SmNiO3 (R-3) | r2SCAN+U | formation energy from the elements: -2.46 eV per atom
YCu2Al5 (Immm) | DFT-r2SCAN | formation energy from the elements: -0.38 eV per atom